Fr$_2$LiAsO$_4$ (#36) / r2SCAN meta-GGA / d$_{NN}$(As–O): 1.70 Å / d$_{NN}$(Li–O): 1.93 Å / d$_{NN}$(Fr–O): 3.13 Å
GeAs (#166) / r2SCAN+rVV10 / minimum Ge–Ge interatomic distance: 2.44 Å / d$_{NN}$(Ge–As): 2.45 Å
Zr$_5$Sb$_3$ (zirconium antimonide) (#62) / r2SCAN meta-GGA / d$_{NN}$(Zr–Sb): 2.83 Å
C$_7$H$_6$ClFO$_3$S (#14) / r2SCAN+rVV10 / d$_{NN}$(C–H): 1.08 Å / d$_{NN}$(C–F): 1.35 Å / minimum C–C interatomic distance: 1.38 Å / d$_{NN}$(C–O): 1.39 Å / d$_{NN}$(O–S): 1.43 Å / d$_{NN}$(C–Cl): 1.72 Å
SrTiN2 (P4/nmm) / r2SCAN meta-GGA / d$_{NN}$(Ti–N): 1.82 Å / d$_{NN}$(Sr–N): 2.61 Å
K$_2$U$_2$PuTe$_6$ (potassium uranium plutonium telluride) (#12) / r2SCAN+rVV10 / d$_{NN}$(U–Te): 3.10 Å / d$_{NN}$(Pu–Te): 3.14 Å / d$_{NN}$(K–Te): 3.49 Å
La5AgTi2O7S5 (Pnma) / r2SCAN meta-GGA / d$_{NN}$(Ti–O): 1.81 Å / d$_{NN}$(La–O): 2.33 Å / d$_{NN}$(Ti–S): 2.36 Å / d$_{NN}$(Ag–S): 2.48 Å / d$_{NN}$(La–S): 2.91 Å
Rh-Ir-Pt compound Rh$_5$IrPt$_2$ (#139) / r2SCAN meta-GGA / d$_{NN}$(Rh–Ir): 2.67 Å / minimum Rh–Rh interatomic distance: 2.67 Å / minimum Pt–Pt interatomic distance: 2.71 Å
PbCr4Se8 (R-3m) / r2SCAN+rVV10 / d$_{NN}$(Cr–Se): 2.50 Å / d$_{NN}$(Pb–Se): 2.97 Å
C$_{12}$H$_{14}$F$_3$NO$_4$SSn (#2) / r2SCAN+rVV10 / d$_{NN}$(H–C): 1.08 Å / d$_{NN}$(C–O): 1.31 Å / d$_{NN}$(C–F): 1.33 Å / d$_{NN}$(N–C): 1.33 Å / d$_{NN}$(O–S): 1.44 Å / d$_{NN}$(Sn–O): 2.13 Å
Sr-Ca-Pd-Ga compound SrCaPdGa (#38) / r2SCAN meta-GGA / d$_{NN}$(Pd–Ga): 2.53 Å / d$_{NN}$(Ca–Pd): 3.03 Å / d$_{NN}$(Sr–Ga): 3.24 Å
Sm$_2$Pt$_6$P$_3$ (samarium platinum phosphide) (#141) / r2SCAN meta-GGA / d$_{NN}$(Pt–P): 2.33 Å / d$_{NN}$(Sm–P): 3.05 Å